compound, case, theory, remark, result
tetragonal (P42/nmc) Hf0.5Zr0.5O2:Nd with Nd at a cation-site fraction of 18.8% and compensating V_O at an O-site fraction of 4.69%, "zero stress, one Hf13Zr13Nd6O61 special quasirandom structure (SQS)", r2SCAN+rVV10, "the tetragonal cell is distorted, and is tetragonal only on average; nearer to cubic than to tetragonal", Bader charge of Nd (average) 2.22 e; Bader charge of Hf (average) 2.72 e; Bader charge of Zr (average) 2.68 e; Bader charge of O (average) -1.37 e
polar orthorhombic (Pca21) ZrO2 with Nd on 12.5% of the cation sites and compensating vacancies on 3.12% of the O sites, "zero stress, one Zr28Nd4O62 special quasirandom structure (SQS)", r2SCAN+rVV10, the polar phase is strongly distorted, Bader charge of Nd (average) 2.21 e; Bader charge of Zr (average) 2.68 e; Bader charge of O (average) -1.35 e